PBEsol on r2SCAN+rVV10 geometries predicts that a free-standing (110) slab of monoclinic (P21/c) ZrO2 with 8 cation layers (after adsorption of 5 H2O per 39 Å² on each of the two surfaces) (remark: the same calculation in r2SCAN+rVV10 missed its lab check) has a surface energy σ (mean of both faces, relative to the crystal and free H2O at 0 K) of -0.94 J/m² and a reaction energy per H2O taken up by the bare film (negative if exothermic) of -1.113 eV.
one-shot HSE06 on r2SCAN+rVV10 orbitals and geometries gives an antipolar o-Hf0.5Zr0.5O2 (011) film (Pbca, freestanding, 5 cation layers thick) (indexed with a = 10.0 Å, b = 5.2 Å, c = 5.1 Å, alternating Hf/Zr layers, no adsorbates) (remark: not checked against measurements; it may have no barrier to the lower form; only metastable) a surface energy σ (mean of both faces) of 1.72 J/m² and an excess energy over the monoclinic bulk crystal (space group P21/c) of 839.5 meV per cation.
LDA on r2SCAN+rVV10 geometries predicts that a free-standing (110) slab of monoclinic (P21/c) HfO2 with 3 cation layers (without adsorbed species) (remark: not checked against measurements; it may have no barrier to the lower form; only metastable) has a surface energy σ (mean of both faces) of 2.11 J/m², an excess energy over the monoclinic bulk crystal (space group P21/c) of 1660.3 meV per cation and a magnitude of the vacuum-level offset between the two faces of 0.09 eV.
optB88-vdW//rev-vdW-DF2 predicts that tungsten silicide (1 1 2) (I4/mmm) (outer planes as cut: W/Si/Si/W at depths of 0.0/0.7/1.3/2.0 Å, axes: 3.2 × 3.2 × 7.9 Å) (remark: not checked against measurements) has a surface energy σ (at mid-range chemical potentials) of 3.21 J/m².